{"formula": "monoclinic Sc3In2AlN6", "sg": "P2/m", "xc": "hybrid DFT (HSE06)", "calculated largest energy gap near the Fermi level [eV]": 2.132, "calculated occupied-unoccupied gap [eV]": 2.132}
{"formula": "tetragonal Ni3CuAl2", "sg": "P4/mmm", "case": "(101) slab, thickness t = 8.2 Å", "xc": "HISS", "work function [eV]": 4.19}
{"formula": "rhombohedral RuTlF6", "sg": "R-3m", "xc": "r²SCAN+SOC", "remark": "doubtful", "average electron effective mass [m_0]": 2.97}
{"formula": "monoclinic ZrCu7Al5", "sg": "Cm", "xc": "r²SCAN-L", "D(E) averaged from about 0.4 eV below to about 0.4 eV above EF [states/eV per atom]": 0.294}
{"formula": "monoclinic KAgCl3", "sg": "C2/c", "xc": "DFT (PBEsol)", "G_VRH [GPa]": 5.81, "polycrystalline Young's modulus (Hill) [GPa]": 15.37, "Poisson's ratio νH in the Hill approximation": 0.322, "polycrystalline longitudinal elastic wave velocity vl [km s⁻¹]": 2.700, "aggregate shear-wave velocity VS [km s⁻¹]": 1.384, "Debye temperature derived from elastic moduli [K]": 152.5}
{"formula": "tetragonal RhCo2", "sg": "P4/nmm", "xc": "PBEsol+DMFT", "long-time d-shell moment in the paramagnet (maximum over sites) [μ_B]": 0.897, "largest instantaneous d-electron local moment [μ_B]": 1.656, "quasiparticle mass enhancement": 2.285}
{"formula": "trigonal Sb4TeSe3Br4", "sg": "P3m1", "xc": "r²SCAN+D3(BJ)", "average volume per atom [A^3/atom]": 30.9}
{"formula": "Ba3Al5", "sg": "P63/mmc", "case": "Ge substituting for Al (3-fold site), 1 in 20", "xc": "DFT (PBEsol)", "substitution energy E_sub [eV]": -0.87}
{"formula": "cubic ZrRhAs", "sg": "F-43m", "case": "(110) slab, thickness t = 8.5 Å", "xc": "DFT (PBEsol)", "surface energy σ [J m⁻²]": 1.89}
{"formula": "hP12-WB2", "sg": "P6_3/mmc", "case": "iron substituting for tungsten, substitution level 1/16", "xc": "DFT (r2SCAN)", "substitution energy E_sub [eV]": 1.00}
{"formula": "HgTeCl", "case": "neutral chlorine vacancy in a sheet, supercell of 36 atoms", "xc": "SG4", "remark": "doubtful", "work function [eV]": 4.02}
{"formula": "orthorhombic Sc4AgAl3", "sg": "Pmmm", "case": "neutral aluminum vacancy (site 1 of 2), supercell of 32 atoms", "xc": "HSE12s", "D(E) averaged from about 0.4 eV below to about 0.4 eV above EF [states/eV per atom]": 0.536}